Calculated properties

Compound	System	Method	Remark	Result
hydroxylated monoclinic HfO2(-111), with 2.3 terminal OH and 2.3 bridging OH per nm²	band of the Hf-O stretch of OH bonded to two Hf (one mode per cell) at the reacting site after the step O-H* + MoOCl4 → O-MoOCl3* + HCl, 1.3 nm² cell	r²SCAN+rVV10	other bonds also changed, which the equation doesn't show; the product may have lower forms	⟨d⟩ of the stretching bonds 2.067 angstrom; longitudinal Cartesian force constant between the bonded atoms 9.3 eV/Å²
α-cristobalite SiO2(101) slab carrying 4.9 OCH3 per nm² of surface	Cl atom (bonded to C of the surface) of reacted AlCl3 (split into AlCl2 (on O) and CH3Cl (with CH3 from the slab, with no bond to the surface)), adsorbed at a surface density of 0.61 × 10¹⁴ per cm²	HSE06 ΔSCF on r²SCAN+rVV10 geometries	its lab check passed, but had no case like this; other products may be lower	EB(Cl 2p3/2) (adsorbate-free surface E_vac = 0, calibrated to one experimental line) 204.32 eV